[ωB97M-V//r²SCAN+rVV10] amorphous HfO2 with 6.7 OH per nm², reaction O-H* + HfCp(OMe)3 → O-Hf(C5H5)(OMe)2* + MeOH (HfCp(OMe)3 = (cyclopentadienyl)trimethoxohafnium) at a full inhibitor layer of bis(dimethylamino)dimethylsilane (bound by SiMe2(NMe2)2 + H* → SiC4H12N* + C2H7N; 1.7 per nm²), 1.19 nm² cell (remark: not checked against measurements; includes a rearrangement of the surface; one patch of a glass that a learned potential made; the top may be a constrained point on the way into the layer): ΔE_TS (vs. separated reactants) = -0.22 eV, shift of the transition-state energy by the inhibitor, inhibited less uninhibited surface, each at its best site = 1.83 eV
[transition-state theory on ωB97M-V//r²SCAN+rVV10] a-SiO2 slab with 4.1 surface OH per nm², reaction [C4H9O3P]H* + HfCp2Me2 → [C4H9O3P]Hf(C5H5)2Me* + CH4 (HfCp2Me2 = bis(cyclopentadienyl)dimethylhafnium) at a full inhibitor layer of butylphosphonic acid (bound by BuPO3H2 + OH* → PC4H10O3* + H2O; 3.4 per nm²), less one molecule per cell,, 1.45 nm² surface unit cell, gas-phase pressure of 10 Pa (remark: not checked against measurements; one patch of a glass that a learned potential made; the slab has a lower form; with estimated vibrations): Arrhenius activation energy E_a with the adsorbed state as initial state, T = 250 °C = 0.63 eV, log10 of the forward rate constant from the adsorbed state (s⁻¹) at 250 °C = 5.6, lg(k_rev/s⁻¹), T = 250 °C = -16.6, Arrhenius-form activation energy for release of the gaseous product from the surface at 250 °C = 0.21 eV, log10 k in s⁻¹ for the product desorption step at 250 °C = 10.5, log10 of the reactive sticking coefficient at 250 °C = -4.3
[harmonic transition-state theory on optB88-vdW//rev-vdW-DF2] SiF2CH3* dissociation to SiFCH3* + F* at the (110) surface of tungsten (remark: the same calculation in rev-vdW-DF2 missed its lab check on barriers): log10(k_f/s⁻¹) at 200 °C = 7.2, log10(k_f/s⁻¹) at 300 °C = 8.2, log10(k_f/s⁻¹) at 400 °C = 9.0, log10 of the reverse rate constant in s⁻¹ at 300 °C, per site at unit coverages = 9.6
[r2SCAN meta-GGA] amorphous indium gallium zinc oxide with an atomic ratio of In:Ga:Zn = 3:1:1, O atom (bonded to 2 In and 1 Ga; to 2 In, 1 Ga and 1 Zn without the defect; 2.94 Å from the defect) at an O vacancy holding one H (charge +1; as H on metal; the missing O was bonded to 3 In; nearest metals In at 2.0 Å, In at 2.1 Å, In at 2.2 Å, In at 3.2 Å and Ga at 3.6 Å) (remark: not checked against measurements; a learned potential made the glass; without the cell's charged background, about 0.2 eV higher per unit of positive charge; with the core hole its sign may differ): initial-state O 1s core-level binding energy shift relative to the O average in the defect-free film = 0.48 eV, O 1s binding energy shift without final-state effects, relative to the same atom in the absence of the defect = 0.08 eV
[r²SCAN + harmonic transition-state theory] a Si dangling bond (backed by two Si and one O) near the interface of SiO2 on Si0.75Ge0.25(001) strained to Si, 0.7 Å into the Si0.75Ge0.25 from interface 2, total charge 0, reaction: Si• + HF → Si-F + H (remark: one path at one site in one model; the released atom ends up bonded, not free; only H's modes are counted, with one too many at the saddle; no tunnelling; not checked against measurements): forward H/D kinetic isotope effect at 125 °C = 3.2, forward H/D kinetic isotope effect at 400 °C = 1.8, k_H/k_D for the reverse reaction at 125 °C = 1.4, k_H/k_D for the reverse reaction at 400 °C = 1.2
[r²SCAN+rVV10//rev-vdW-DF2] CH3C(CH3)O on the silicon-terminated (021) surface of C49-phase TiSi2 (lattice parameters a < c < b) (remark: the same calculation in rev-vdW-DF2 missed its lab check; the surface itself rearranges): chemisorption or physisorption energy (negative if bound) = -1.57 eV, energy of formation from CH4(g), H2O(g) and H2(g) = 1.66 eV
[HSE06 at r²SCAN's lattice] beta-gallium oxide, C(i) defect, charge +2, C1 symmetry, local vibrational mode: the highest of 3, mainly a stretch of O-C (remark: its lab check passed, but had no case like this): harmonic frequency = 1520 cm-1
[harmonic transition-state theory on r²SCAN+rVV10//rev-vdW-DF2] decomposition of adsorbed CC(O)C(O)O to adsorbed CCO and adsorbed CO2 on the Cu(111) surface (remark: the same calculation in rev-vdW-DF2 missed its lab check on barriers): log10(k_f/s⁻¹) at 200 °C = 12.4, log10(k_f/s⁻¹) at 300 °C = 12.6, log10(k_f/s⁻¹) at 400 °C = 12.8, log10 of the reverse rate constant in s⁻¹ at 300 °C, per site at unit coverages = -2.6